Simulation summary

Compound & Space group & System & expt. & Functional & Remark & Result \\
\hline
CuPt-ordered In₂SbAs & - & -2.4% (0001) biaxial strain & - & DFT-PBEsol & - & volume 30.4 A^3/atom \\
HfZrC₂O₈ & I4̄m2 & 6 GPa & - & SevenNet-0 (machine-learned potential) & - & volume 9.4 A^3/atom \\
GaSb & - & - & Poisson's ratio 0.3 (sphalerite), Knoop hardness 4.48 GPa (sphalerite, varies by 0.27 GPa with indenter orientation), longitudinal speed of sound 4.26 km/s (298 K), transverse speed of sound 2.52 km/s, Debye temperature 265 K (bulk value) & DFT-r2SCAN & - & Poisson's ratio from the Hill-averaged bulk and shear moduli 0.246; calculated Vickers hardness (empirical relation) 4.815 GPa; polycrystalline P-wave velocity 4.146 km/s; polycrystalline transverse sound velocity 2.407 km/s; θD^el 259.1 K \\
PbZnTe₂ & R3m & - & - & MACE-MPA-0 (machine-learned potential) & without LO-TO splitting & highest phonon wavenumber at q = 0 (without LO–TO splitting) 167 1/cm \\
In₂Ga₃As₅ & R3m & +1% (0001) biaxial strain & - & DFT-PBEsol & - & energy relative to the unstrained structure 1.880 meV atom⁻¹; mean in-plane normal stress in the tension-positive convention 1.270 GPa \\
RbLaAsCl & R3m & -0.5% (0001) biaxial strain & - & DFT-PBEsol & - & volume 32.6 A^3/atom \\
CrMoN₂ & R3̄m & - & - & optB88-vdW & not the ground state & total magnetic moment per atom 0.69 μB/atom \\
YGaAl2N4 & Pmmm & - & - & DFT-PBEsol & doubtful & mh* (harmonic average over directions) 0.702 m_e \\
In4GaP3Sb2 & R3m & -3% biaxial strain in the (11-20) plane & - & DFT-PBEsol & - & volume 26.9 A^3/atom \\
AgAu₂Sn & F4̄3m & - & - & MACE-MPA-0 (machine-learned potential) & - & elastic modulus C11 70.12 GPa; elastic modulus C12 89.00 GPa; elastic modulus C44 20.63 GPa \\
InGa₂N₃ & Imm2 & - & - & MACE-MPA-0+D3(BJ) (machine-learned potential) & - & G_VRH 77.43 GPa; Young's modulus (Voigt–Reuss–Hill average) 197.6 GPa; Poisson's ratio from the Hill-averaged bulk and shear moduli 0.276; calculated Vickers hardness (empirical relation) 11.69 GPa; polycrystalline P-wave velocity 6.216 km/s; polycrystalline transverse sound velocity 3.457 km/s \\
InAlBi2 & F-43m & - & - & MACE-MPA-0+D3(BJ) (machine-learned potential) & - & volume 34.7 A^3/atom \\
InAlO₃ & Cm & -1.5% uniaxial strain parallel to [001] & - & DFT-PBE & - & volume 11.7 A^3/atom \\
TiSi₂O₆ & C2/c & - & - & GLLB-SC & doubtful & mh* (harmonic average over directions) 2.351 m_e \\
CoCO₃ & R3̄c & in the ferromagnetic phase & - & DFT-PBE & - & total magnetic moment per atom 0.60 μB/atom \\
La₄N₂Te₃ & Pnnm & - & - & HSE06@PBE & - & calculated band-gap energy 1.34 eV \\